Simulation summary

monoclinic AuAl (010) [P2_1/m], 8.7 Å film by DFT (LDA) -> vacuum work function 4.5 eV
MnP-type NiSi [Pnma], (001) surface, 5.6 Å film by DFT-r2SCAN -> vacuum work function 4.4 eV [observed: NiSi (Pnma): work function = 4.82 eV]